compound  system  theory  remark  log₁₀(r(TiN(100))/r(SiO$_2$)), T = 250 °C
uncovered TiN(100) compared with amorphous SiO$_2$ having an OH density of 4.1 nm⁻²  initial uptake of MoOCl4 after the inhibitor bis(dimethylamino)dimethylsilane (100 Pa; a layer with a one-molecule gap in each cell wherever it stays), 10 Pa precursor partial pressure  transition-state theory on r²SCAN+rVV10 (no better than guessing on published processes)  this method missed its lab check on sticking probabilities; first steps on ideal surfaces, not a film's selectivity; one patch of a glass that a learned potential made; the slab has a lower form; this approach missed its lab check on selectivity  5.2